reaction Ta(NH2)5(g) + e⁻ → Ta(NH2)4(g) + NH2⁻(g) by PBE0-D3(BJ)//ωB97X-D3(BJ) (remark: not checked against measurements) -> reaction threshold energy from thermochemistry at 0 K 2.92 eV
amorphous Ga-Zn-O with Ga:Zn = 1:2, metal with a share of the trapped electrons at an O vacancy holding one H (charge -1; with two electrons trapped on metals) by r2SCAN ΔSCF (remark: not checked against measurements; a learned potential made the glass; without the cell's charged background, about 0.2 eV higher per unit of positive charge; some sites may ionize in a larger cell; some sites include a lasting rearrangement of the glass; most sites are probably less stable than at charge +1) -> Zn 2p XPS binding-energy shift from the element's average in the defect-free film (mean over 6 Zn-occupied sites) -0.09 eV, ΔEB(Zn 2p) relative to the Zn average in the defect-free film (minimum of 6 Zn sites) -0.61 eV, Zn 2p core-level shift (CLS) from the mean Zn 2p BE of the defect-free film, maximum across the 6 sites that are Zn 0.53 eV
amorphous oxide with a metal composition of In:Ga:Zn = 1:1:4, Zn atom (bonded to 4 O; 3.66 Å from the defect) at an O vacancy holding one H (charge +1; as H on metal; the missing O was bonded to 1 Ga and 2 Zn; nearest metals Zn at 1.9 Å, Ga at 1.9 Å, Zn at 2.3 Å, Zn at 3.5 Å and In at 3.6 Å) by r²SCAN (remark: not checked against measurements; a learned potential made the glass; without the cell's charged background, about 0.2 eV higher per unit of positive charge; with the core hole its sign may differ) -> Zn 1s binding energy shift without final-state effects, relative to the Zn average in the defect-free film -0.39 eV, initial-state zinc 1s core-electron binding energy minus that of the same atom without the defect 0.01 eV
InGaZnO4 (amorphous), In atom (neighbours O at 2.09, 2.12, 2.21, 2.22, 2.24 and 2.25 Å; nearest metal Zn at 2.97 Å; 6.19 Å from the defect) at an O vacancy (charge +1; the missing O was bonded to 2 Ga and 1 Zn; nearest metals Ga at 2.3 Å, Zn at 2.7 Å, Ga at 3.2 Å, Ga at 3.3 Å and Zn at 3.5 Å) by LAK on r2SCAN geometries (remark: a learned potential made the glass; this form is never the stable one in HSE06) -> local s spin magnetization inside the PAW sphere 0.001 electrons, p component of the local spin magnetization in the PAW sphere 0.000 electrons, d-projected spin population within the atomic PAW sphere 0.000 electrons
hexagonal WRh3 (space group P63/mmc) by r²SCAN (remark: not checked against measurements) -> PDOS_W-s(EF)/ΣPDOS(EF) 1 %, W p contribution to the projected density of states at the Fermi level 1 %, W d-orbital share of the PDOS at EF 13 %, PDOS_Rh-s(EF)/ΣPDOS(EF) 2 %, Rh p contribution to the projected density of states at the Fermi level 2 %, Rh d-orbital share of the PDOS at EF 82 %
the gas-phase ligand exchange AlH(CH3)2 + SiH2I2 → AlH(CH3)I + SiH2ICH3 by transition-state theory with Eckart tunneling on r2SCAN-D4//ωB97X-D3(BJ) (remark: not checked against measurements) -> base-10 logarithm of the limiting high-pressure rate constant k∞ in cm³ molecule⁻¹ s⁻¹ at 100 °C -25.5, base-10 logarithm of the limiting high-pressure rate constant k∞ in cm³ molecule⁻¹ s⁻¹ at 200 °C -23.3, base-10 logarithm of the limiting high-pressure rate constant k∞ in cm³ molecule⁻¹ s⁻¹ at 300 °C -21.9, base-10 logarithm of the limiting high-pressure rate constant k∞ in cm³ molecule⁻¹ s⁻¹ at 400 °C -20.8
OH-terminated a-WO3 (4.1 OH/nm²) as a model for tungsten native oxide, inhibitor layer of (dimethylamino)trimethylsilane (bound by SiMe3(NMe2) + H* → SiC3H9* + C2H7N), 1.46 nm² cell by r2SCAN+rVV10 (remark: this method missed its lab check on layers' densities and losses; one patch of a glass that a learned potential made; sensitive to the site) -> reaction energy per molecule for raising the grafting density from 0 to 0.7 nm⁻² -1.21 eV, reaction energy per molecule for raising the grafting density from 0.7 to 1.4 nm⁻² -1.11 eV, reaction energy per molecule for raising the grafting density from 1.4 to 2 nm⁻² -1.03 eV, reaction energy per molecule for raising the grafting density from 2 to 2.7 nm⁻² -0.50 eV, reaction energy per molecule for raising the grafting density from 2.7 to 3.4 nm⁻² 0.77 eV
ZnO, V_Zn-Mg_Zn pair, charge +1, spin 3/2, about Cs symmetry, nucleus: Zn with 4 O at 1.94 to 2.01 Å, 2.01 Å from the atom with the most spin, mean of 2 alike by PBEsol on HSE06 geometries (remark: the isotropic part lacks core polarization) -> isotropic hyperfine coupling constant of ⁶⁷Zn -5.84 MHz, axial component (A∥ − A_iso)/2 of the ⁶⁷Zn hyperfine tensor 0.81 MHz